Calculated properties

Crystal & System & Theory & Remark & Result \\
\hline
gaseous benzotriazole & - & G0W0@ωB97X-D3(BJ)//ωB97X-D3(BJ) & not checked against measurements & binding energy of occupied level 20, counted from the highest, with levels of like energy grouped 33.3 eV \\
gaseous InEt2(hmds) & name: (bis(trimethylsilyl)amido)diethylindium (INCA-1) & G0W0@ωB97X-D3(BJ)//ωB97X-D3(BJ) & not checked against measurements & binding energy of occupied level 20, counted from the highest, with levels of like energy grouped 22.8 eV; binding energy of occupied level 21, counted from the highest, with levels of like energy grouped 22.9 eV; binding energy of occupied level 22, counted from the highest, with levels of like energy grouped 23.5 eV; binding energy of occupied level 23, counted from the highest, with levels of like energy grouped 23.7 eV; binding energy of occupied level 24, counted from the highest, with levels of like energy grouped 23.9 eV; binding energy of occupied level 25, counted from the highest, with levels of like energy grouped 24.2 eV \\